Simulation summary

We ran r2SCAN on BaZnCdGa₂ (space group No. 5) and found that its a-axis length is 6.470 Å, its b-axis length is 11.25 Å, its length of lattice vector c is 4.544 Å, its density is 6.412 g/cm3, its average nearest-neighbor distance is 2.834 Å and its mean bond length at the Zn site for 5-fold coordination is 2.707 Å.

When Fe₃InSn₂ (space group No. 65) is calculated with r2SCAN (remark: not the ground state), the a-axis length is 5.312 Å, the b-axis length is 9.205 Å, the length of lattice vector c is 4.455 Å, the density is 7.925 g/cm3, the average nearest-neighbor distance is 2.672 Å and the mean bond length at the Sn site for 6-fold coordination is 2.704 Å.

We ran r2SCAN on a cobalt-for-platinum substitution (site 4 of 4) in La₇RuPt₄ (space group No. 8) (1 of 12 replaced) and found that its a-axis length is 13.82 Å, its b-axis length is 4.147 Å, its length of lattice vector c is 12.54 Å, its mean dopant–neighbour distance over the 6 closest atoms is 2.853 Å and its relative change in mean atomic volume is -1.307 %.

When Ge substituting for As in Zn2Si2P3As (space group C2) (1 in 4) is calculated with r2SCAN, the a-axis length is 11.81 Å, the b-axis length is 5.447 Å, the length of lattice vector c is 5.430 Å, the mean dopant–neighbour distance over the 4 closest atoms is 2.416 Å and the relative change in mean atomic volume is 0.310 %.